Computed values

- 4H-Ag, ε_[11-20] = -1.2%, uniaxial: r2SCAN+D3(BJ) N(E) within ~0.2 eV of EF 0.261 states/eV per atom, average vF 14.32 10⁵ m/s, uniaxial stress (+ tensile, − compressive) -1.421 GPa